Simulation summary

r2SCAN on HSE06 geometries predicts that Ca on Zr's site next to a vacancy of O in monoclinic ZrO2 (P21/c) (charge -1, spin 1/2, on the O site with 3 Zr at a mean 2.09 Å, about C1 symmetry, nucleus: Zr with 6 O at 2.05 to 2.27 Å, 3.48 Å from the atom with the most spin) (remark: hardly checked against measurements for such a metal; the orbital term is left out, and may be large; the isotropic part lacks core polarization; in a test radical the isotropic part was over 25% off the all-electron value) has an axial ⁹¹Zr hyperfine coupling b (A∥ = a + 2b) of -11.7 MHz.
DD-PBE0 on HSE06 geometries predicts that F replacing O adjacent to Ga replacing Hf in hafnium zirconium oxide (HfZrO4) (No. 7) (polar orthorhombic phase, Hf and Zr in alternate (001) planes, charge -1, spin 1/2, on the O site with 2 Hf and 1 Zr at a mean 2.11 Å, about C1 symmetry, nucleus: Zr with 7 O at 2.01 to 2.30 Å, 3.45 Å from the atom with the most spin) (remark: this charge is never the stable one; the isotropic part lacks core polarization) has an axial ⁹¹Zr hyperfine coupling b (A∥ = a + 2b) of -0.84 MHz.